First-principles data

According to PBE0-D3(BJ)/SMD//B3LYP-D4, the aqueous oxidation of the Si-Si bond of SiH3-SiH3 (a cluster model of silicon) by H2SO5 (3 further explicit waters, etchant at 1 mol/L, its parts already together, one-step oxidation) (remark: this method missed its lab check; the change with temperature is unreliable) has a log10(k_Eyring/s⁻¹) per bond at 80 °C with 1 mol/L pre-associated etchant of -5.4 and a log10(k_Eyring/s⁻¹) per bond at 130 °C with 1 mol/L pre-associated etchant of -4.0.
According to rev-vdW-DF2, the band of the bend of OH bonded to Si (the 3rd highest in wavenumber of 3 such; 3 modes per cell) at the reacting site before the step Hf-O-H* + HfCl4 → Hf-O-HfCl3* + HCl (earlier: HfCl4 binds at O-H and loses Cl as HCl, then H2O replaces the grafted group's Cl with OH, releasing HCl (three times)) on SiO2(101) (α-cristobalite, 4.9 single silanols/nm²) (1.6 nm² cell) (remark: such values missed their lab check in r2SCAN+rVV10; less sure, as it couples to atoms that were held) has a harmonic vibrational frequency (intensity-weighted average) of 887 1/cm.